Computed values

[DFT (PBEsol)] In2SbBi [R3m]: lattice parameter a = 4.682 Å, c-axis lattice parameter = 22.92 Å, crystal density = 6.414 g cm⁻³, mean nearest-neighbor separation = 2.849 Å, shortest bond length from Bi to its first coordination sphere = 2.884 Å, first-shell Bi bond distance (max.) = 2.904 Å
[DFT (PBE)] PtAl3 [C2/m]: volume per atom = 15.6 A^3/atom
[PBE+D3(BJ)] TaSn2S6 [P-3m1], fixed TaSn2Se6 cell: DOS within ~0.2 eV of E_F = 0.306 states/eV per atom
[DFT (PBEsol)] In3GaSb4 [P3m1], (0001)-plane biaxial strain: +4.5%: mean biaxial stress (tension positive) = 3.575 GPa